DFT results

formula & symmetry & case & functional & remark & result & observed \\
\hline
elementary step Al(CH3)3Br* + * → Al(CH3)2Br* + CH3* on Mo(110) & - & - & harmonic transition-state theory on RPBE//rev-vdW-DF2 & an adsorbate has partly split; a pose with a barely broken bond is lower; the path may rise further; only an estimate, as no saddle converged; a reactant or product has no intact minimum; further bonds break past the saddle & log₁₀ of the forward rate constant kf (s⁻¹) at 200 °C 8.0; log₁₀ of the forward rate constant kf (s⁻¹) at 300 °C 8.6; log₁₀ of the forward rate constant kf (s⁻¹) at 400 °C 9.1 & - \\
clean (100) surface of TiN & - & N atom (bonded to N) of intact adsorbed N2, at a coverage of 0.86/nm² & r2SCAN ΔSCF on r2SCAN+rVV10 geometries & its lab check passed, but had no case like this & Fermi-referenced N 1s XPS binding energy calibrated to a single measured peak 399.58 eV; XPS chemical shift of N 1s from the substrate component 2.36 eV; ΔBE_initial(N 1s) vs. substrate peak 2.96 eV; final-state component of the N 1s CLS (referenced to the substrate line) -0.60 eV & - \\
third transition state in the aqueous cleavage of the Si-Si bond of Si(SiH3)(OH)F-SiH3 (a cluster model of silicon) by HF & - & 3 further explicit waters, etchant at 1 mol/L, associative path; at this point: H transfer & B3LYP-D4/C-PCM & - & r(Si–Si_leaving) 4.361 Å; magnitude of the imaginary wavenumber 368 cm-1 & - \\
AlRu & Pm-3m & free-standing (110) nanofilm (thickness 2.95 nm), 14-layer slab at 300 K, current in the [1-10] direction & r2SCAN & not checked against measurements; magnetic here, unlike the bulk, perhaps spuriously; functionals differ widely on its moments & Sharvin conductance per unit width with EF shifted by -0.2 eV 39.7 G₀/nm; Sharvin conductance per unit width with EF shifted by -0.1 eV 37.4 G₀/nm; Sharvin conductance per unit width with EF shifted by +0.1 eV 32.4 G₀/nm; Sharvin conductance per unit width with EF shifted by +0.2 eV 28.8 G₀/nm & - \\
single H substituting for one O in amorphous In–Zn oxide of composition In:Zn = 1:1 & - & - & HISS & a learned potential made the glass; not checked against measurements; leaves out levels buried in the valence band; some of its traps are shallow in r2SCAN, and may ionise in a larger cell & std. dev. over sites of the occupied defect KS level, charge -1 0.29 eV & - \\
reaction Al(CH3CH(CH2)CH3)2* → Al(CH3CH(CH2)CH3)* + CH3CH(CH2)CH3* on Al-terminated Al3Ti(110) & - & - & r2SCAN+rVV10//rev-vdW-DF2 & the same calculation in rev-vdW-DF2 missed its lab check; no saddle was found on the path; the top lies below the separated reactants or products & Ea along the proposed path (from the adsorbed reactant) -0.02 eV & - \\
4H-CSi & - & H–C defect pair (H_i–C_i), 4H polytype, charge +1, Cs symmetry, local vibrational mode: the 4th highest of 6, a bend or wag of H across its bond to C & r2SCAN & - & KE(defect H)/KE(mode) 0.95; KE(defect C)/KE(mode) 0.02; angle between the c axis and the displacement of the defect H atom 90 degrees & - \\
amorphous HfO2 surface with an OH density of 6.7 nm⁻² & - & reaction C3H9Si* + H2O → C3H10OSi + H* at a full inhibitor layer of (dimethylamino)trimethylsilane (bound by SiMe3(NMe2) + H* → SiC3H9* + C2H7N; 2.5 per nm²), 1.19 nm² of surface per supercell & ωB97M-V//r2SCAN+rVV10 & r2SCAN+rVV10 missed its lab check on layers' densities and losses; one patch of a glass that a learned potential made & reaction energy before product desorption, relative to the separated reactants -0.24 eV; reaction energy between isolated reactants and isolated products 0.51 eV; energy required to desorb the gaseous product 0.75 eV & - \\
Sn in place of one Ru atom 2.3 Å below the stepped Ru(10-15) surface & - & - & rev-vdW-DF2 & this method missed its lab check on pure metals & substitutional defect formation energy with chemical potentials from solid α-Sn and solid Ru 0.59 eV; solute segregation energy (zero at the corresponding site 3.9 Å deep, negative where this site is more stable) -0.08 eV & - \\
CaSi2 & R-3m & interstitial Si, in an open site, not as a dumbbell, lowest such form found & PBEsol + dilute-defect thermodynamics with r2SCAN vibrations & not checked against measurements & log10 of the equilibrium defect site fraction (per lattice site) at 400 °C, on-stoichiometry -11.1; log10 of the equilibrium defect concentration per lattice site at 400 °C with 0.2 at.% excess Ca -16.1; log10 of the equilibrium defect concentration per lattice site at 400 °C with 0.2 at.% excess Si -9.3 & - \\
bare TiN(100) versus amorphous Si3N4 with 4.3 NH2 and 4.3 NH per nm² & - & initial uptake of tricarbonyl(trimethylenemethane)ruthenium after the inhibitor bis(dimethylamino)dimethylsilane (100 Pa; a layer with a one-molecule gap in each cell wherever it stays), precursor at 10 Pa & transition-state theory on optB88-vdW//r2SCAN+rVV10 (no better than guessing on published processes) & r2SCAN+rVV10 missed its lab check on sticking probabilities; first steps on ideal surfaces, not a film's selectivity; one patch of a glass that a learned potential made; the limits are for a further step that takes 1 s or no time; the slab has a lower form; this approach missed its lab check on selectivity & lower bound of log10 of the TiN(100)-to-Si3N4 uptake-rate ratio at 350 °C -0.8; upper limit of the base-10 logarithm of the uptake rate on TiN(100) relative to Si3N4 at 350 °C 9.0 & - \\
NiAl (CsCl prototype), Σ5 (310)[001] symmetric tilt GB, Mo on Al site & - & area per solute atom of 0.78 nm² & RPBE & not checked against measurements & E_seg at the most stable segregation site, relative to a substitutional site in bulk NiAl (negative if bound) -0.36 eV & - \\
amorphous InGaZnO4 with a low mass density of 4.75 g cm⁻³ & - & Ga atom (bonded to 4 O; 3.73 Å from the defect) at an O vacancy holding one H (charge -1; as H on metal; the missing O was bonded to 2 In, 1 Ga and 1 Zn; nearest metals Ga at 1.7 Å, Zn at 2.6 Å, In at 2.6 Å, In at 3.0 Å and Zn at 3.4 Å) & r2SCAN & not checked against measurements; a learned potential made the glass; it may ionize in a larger cell; metals trap two of the electrons, and in HSE06 such forms are almost never as stable as charge +1; includes a lasting rearrangement of the glass; without the cell's charged background, about 0.2 eV higher per unit of positive charge; with the core hole its sign may differ & initial-state Ga 1s core-level binding energy shift relative to the Ga average in the defect-free film -0.33 eV; initial-state Ga 1s core-level binding energy shift relative to the same atom in the defect-free structure -0.43 eV & - \\
W3O8 & Pbam & - & RPBE//rev-vdW-DF2 & not checked against measurements & harmonic formation enthalpy at 298 K relative to solid W and gaseous O2 at 1 bar -1.924 eV per atom & - \\
oxygen interstitial (O_i) in amorphous In-Ga oxide with In:Ga = 1:5 & - & where, in charge state 0, a peroxide bond joins an O lying 1.85 and 2.34 Å from two Ga atoms to an O lying 1.96 Å from Ga and 2.18 Å from In & r2SCAN & a learned potential made the glass; not checked against measurements, and a related check on crystals missed; a single hole may be bound too weakly; one site in one model; includes a lasting rearrangement of the glass & effective electron correlation energy (U) -0.24 eV & - \\
otherwise H-terminated Si(001)-(2×1) & - & reaction SiH2CH3* → SiH* + CH4(g) (elimination from an adsorbed fragment; the group's CH3 leaves with one of its own H atoms) at the two atoms of one dimer (Si-SiH2CH3 and Si-H), slab model with a 2.36 nm² lateral cell & ωB97M-V//r2SCAN+rVV10 & not checked against measurements & energy barrier 2.91 eV; barrier for the back reaction of the adsorbed products 1.21 eV & - \\
bcc Mo(110)/melt-quenched Ta2N/bcc Mo(110) junction with a Ta2N thickness of about 10 Å & - & lowest-E of 3 small models, layers in order from the bottom up, parallel close-packed rows & r2SCAN + Landauer transport & this method missed its lab check on sharp joins of pure metals; a learned potential made the glass; the film has reacted with the leads & area-specific resistance 3.30 fΩ m²; average electron reflection coefficient 79.3 %; area-normalized Landauer conductance 0.2399 ×10¹⁵ S/m² & - \\
atomic F adsorbed on bare Au(111) & - & coverage 0.86 per nm² & r2SCAN+rVV10 & the real surface's reconstruction is left out & total Bader charge summed over the adsorbate atoms, net of nuclear charge -0.66 e; work function change upon adsorption 0.23 eV; unsigned net spin moment of the adsorbate by Hirshfeld population analysis 0.00 μB & - \\
Li2Ni12P7 & P-6 & at the r2SCAN equilibrium geometry & r2SCAN + Boltzmann transport with a constant mean free path & not checked against measurements & orbital MR (B ⊥ I, Bλ = 100 T nm, three-axis average) 2.2 %; orbital MR (B ⊥ I, Bλ = 1000 T nm, three-axis average) 66 %; three-axis-averaged longitudinal orbital magnetoresistance at Bλ = 100 T·nm 1.1 %; three-axis-averaged longitudinal orbital magnetoresistance at Bλ = 1000 T·nm 23 % & - \\
the gas-phase protolysis CoCp2 + HCOOH → Co(HCOO)Cp + CpH & - & - & transition-state theory with Eckart tunneling on ωB97M-V//ωB97X-D3(BJ) & this method missed its lab check on rates; part of the path wasn't followed, so the barrier may be higher; needs a change of spin, so may be far slower & log10 of the reaction probability per collision (100 °C, quartet path, high-pressure limit) -10.8; log10 of the reaction probability per collision (200 °C, quartet path, high-pressure limit) -9.4; log10 of the reaction probability per collision (300 °C, quartet path, high-pressure limit) -8.4; log10 of the reaction probability per collision (400 °C, quartet path, high-pressure limit) -7.7 & - \\
gas-phase insertion Co(tmeda)Cl2 + SiCl2 → Co(SiCl3)(tmeda)Cl & - & tmeda: tetramethylethylenediamine & ωB97X-D3(BJ) & - & distance between the Co and Cl atoms of the reacting bond in the first reactant 2.21 Å; first-reactant Mayer bond order for the Co–Cl bond that undergoes reaction 0.85; Co partial charge in the first reactant (Hirshfeld scheme) 0.26 e & - \\
GaN & - & H–Mn defect pair (H_i–Mn_Ga), charge +1, Cs symmetry, local vibrational mode: the 2nd highest of 4, a bend or wag of H across its bond to N & RPBE at r2SCAN's lattice & may lie within the host's longitudinal optical band & ν_harm 768 cm-1 & - \\
interstitial Ti in amorphous Ru80P20 & - & relaxed from the largest voids, site-averaged & RPBE on r2SCAN geometries & not checked against measurements; a learned potential made the glass; other atoms move most in some hops & formation energy of the saddle-point configuration of the lowest-barrier hop, with μ_Ti = E(bulk Ti) 0.64 eV & - \\
Co & P63/mmc & neutral vacancy (V_Co), ferromagnetic state & r2SCAN on rescaled RPBE geometries & not checked against measurements; this functional tends to overestimate metals' moments & E_form 1.8 eV & Co (fcc, Fm-3m): vacancy formation energy 1.25 eV (polycrystal, 833 to 1333 K, inferred from quenched-in internal friction, attribution to single vacancies uncertain, quenching) \\